DFT results

According to r2SCAN, hexagonal Hf$_{2}$GeSb (space group P6$_{3}$/mmc) has an interband ε2 (0.5 eV) of 11, an interband ε2 (0.75 eV) of 10, an interband ε2 (1 eV) of 13, an interband ε2 (1.25 eV) of 14, an interband ε2 (1.5 eV) of 14 and an interband ε2 (2 eV) of 19. According to r2SCAN, orthorhombic Ca$_{2}$RhIrGe$_{4}$ (space group Amm2) has a volume of 19.0 Å³/atom. According to r2SCAN+U, Ba2NpRuO6 (space group Fm-3m) has a highest NQR line (O) of 0.868 MHz. According to r2SCAN+rVV10, monoclinic CsPbCdCl$_{5}$ (space group C2/c) has a mean Bader charge (Cs) of 0.88 e, a mean Bader charge (Pb) of 1.35 e, a mean Bader charge (Cd) of 1.18 e and a mean Bader charge (Cl) of -0.68 e. At the r2SCAN level, monoclinic Sr$_{2}$Au$_{2}$Zn$_{3}$ (space group C2/m) shows a formation energy of -0.49 eV/atom. According to r2SCAN, tetragonal Sc$_{5}$Ga$_{2}$Bi (space group I4/mcm) has a site moments (Bi) of -0.04 μB. At the r2SCAN level, YMg2CBi (space group P4/mmm) shows a colour CIELAB (L*) of 75, a colour CIELAB (a*) of -2, a colour CIELAB (b*) of 0.00 and a colour CIELAB (C*) of 2. According to r2SCAN, cubic Co$_{4}$RhIr (space group F$\bar{4}$3m) has a states at the Fermi level per eV per atom of its element (Co 3d) of 0.57, a states at the Fermi level per eV per atom of its element (Rh 4d) of 0.55 and a states at the Fermi level per eV per atom of its element (Ir 5d) of 0.47.